DFT results

| Crystal | Symmetry | Case | Theory | Remark | WF [eV] |
|---|---|---|---|---|---|
| Pd₄In₃Al(110) surface | P4/mmm | 6.6 Å slab | DFT (r2SCAN) | - | 4.57 |
| Zr₂TaSe₆ | C2/m | isolated sheet, 2L | DFT (LDA) | - | 5.30 |
| Ti₂NbC(110) surface | C2/m | 10.3 Å slab | hybrid DFT (HSE06) | - | 3.17 |
| Fe₈Al₂Si(001) surface | C2/m | 10.6 Å slab | N12 | - | 4.01 |
| La₆ZnIn(100) surface | I4/mmm | 13.2 Å slab | hybrid DFT (HSE06) | - | 2.97 |
| Zr₂ZnIn(110) surface | P4/mmm | 8.6 Å slab | DFT (r2SCAN) | - | 3.82 |
| Pd₃Ge₄(112̄0) surface | R3̄m | 5.9 Å slab | hybrid DFT (HSE06) | - | 4.70 |
| Ag₈Sn(001) surface | I4/mmm | 4.1 Å slab | r²SCAN+SOC | doubtful | 4.22 |
| NbGe | - | (001)-oriented film, around 10 angstroms thick, outermost niobium swapped out for manganese | DFT-PBEsol | - | 4.37 |
| BaY₄In₅(110) surface | P4/mmm | 8.0 Å slab | DFT (r2SCAN) | - | 3.54 |
| BaPd₂SnSb(010) surface | P2₁/m | 7.0 Å slab | WC | - | 3.26 |
| AuSn₄ | - | (010)-oriented film, around 12 angstroms thick, outermost tin swapped out for antimony | DFT (r2SCAN) | - | 4.52 |
| Pd₅Au₇(100) surface | C2/m | 6.4 Å slab | rev-vdW-DF2 | - | 5.43 |
| K₂VCl₃F(010) surface | Immm | 9.8 Å slab | DFT-PBEsol | not the ground state | 2.95 |
| MoCr₈(101) surface | I4/mmm | 8.1 Å slab | hybrid DFT (HSE06) | - | 4.06 |
| V₅Sn(100) surface | Cmmm | 8.7 Å slab | v2-sregTM | - | 4.85 |
| Ni₃AgSn₃(010) surface | Cm | 8.2 Å slab | DFT-PBEsol | - | 4.49 |
| PdNiSn | - | (010)-oriented film, ≈9-Å-thick layer, indices in the ordered crystal's lattice basis | GAM | - | 4.35 |
| ZrAgAl | - | (001)-oriented film, ≈11-Å-thick layer, indices in the ordered crystal's lattice basis | GAM | - | 3.80 |
| ZrTiSe₂Te₂ | - | neutral point defect Te_Se in a sheet, periodic cell with 36 atoms | HSE12 | doubtful: this k-mesh is coarse for a metal | 4.97 |
| FeAu₄ | - | (101)-oriented film, ~8 Å thick ({551} of the parent cubic lattice) | DFT (LDA) | - | 5.28 |
| Fe₇Co₂(0001) surface | P3̄m1 | 14.6 Å slab | r²SCAN+rVV10 | - | 3.74 |
| V₉Cu(010) surface | Cmmm | 5.9 Å slab | DFT-PBEsol | - | 4.76 |
| TiNiCuAl | - | (110)-oriented film, around 8 angstroms thick, outermost aluminum swapped out for platinum | HSEsol | - | 4.80 |
| Sc₄AsTe₄(010) surface | C2/m | 6.0 Å slab | hybrid DFT (HSE06) | - | 3.97 |
| Ti₆Al₂O(0001) surface | P3̄m1 | 4.6 Å slab | vdW-DF-C09 | - | 4.14 |
| NbAu₄(101) surface | I4/mmm | 11.4 Å slab | SOGGA | - | 4.83 |
| TiMnIrGe(110) surface | F4̄3m | 6.3 Å slab | DFT (r2SCAN) | doubtful | 4.42 |
| Sc4HfN5 | Immm | (010) surface, 6.7 Å film | DFT-PBEsol | doubtful | 2.48 |
| PdCu₂Al(110) surface | F4̄3m | 8.3 Å slab | TM | - | 4.83 |
| MnZn₂N₃(110) surface | Cmc2₁ | 9.4 Å slab | DFT-PBEsol | not the ground state | 4.41 |
| PdAuNiSn2 | P3m1 | (11-20) surface, 8.7 Å film | DFT (r2SCAN) | - | 4.61 |